Computed values

With r2SCAN+rVV10, we obtain for AlN:Hf,C (rock salt, Hf cation fraction 8.33%, C anion fraction 8.33%) (stress-free, one quasi-random Al44Hf4C4N44 cell) a mean net Bader charge of Al of 2.53 e, a mean net Bader charge of Hf of 2.31 e, a mean net Bader charge of N of -2.49 e and a mean net Bader charge of C of -2.81 e.
Calculations on Al–Ti co-doped polar o-phase HfO₂ (Pca2_1) with Al on 6.25% and Ti on 3.12% of cation sites, compensated by vacancies on 1.56% of O sites (stress-free, one quasi-random Hf29Al2TiO63 cell) with r2SCAN+rVV10 yield a mean net Bader charge of Al of 2.59 e, a mean net Bader charge of Hf of 2.73 e, a mean net Bader charge of Ti of 2.35 e and a mean net Bader charge of O of -1.37 e.
Calculations on wurtzite-structure AlN containing 8.33 at.% magnesium and 8.33 at.% titanium relative to total cations ((0001) film at -2% biaxial strain, one quasi-random Al40Mg4Ti4N48 cell) with r2SCAN+rVV10 yield a mean net Bader charge of Al of 2.50 e, a mean net Bader charge of Mg of 1.69 e, a mean net Bader charge of Ti of 2.04 e and a mean net Bader charge of N of -2.39 e.
Calculations on Pca2₁ HfO₂ with 6.25% Al on cation sites, compensated by vacancies on 1.56% of O sites ((001) film at +2% biaxial strain, one quasi-random Hf30Al2O63 cell) with r2SCAN+rVV10 yield a mean net Bader charge of Al of 2.59 e, a mean net Bader charge of Hf of 2.73 e and a mean net Bader charge of O of -1.38 e.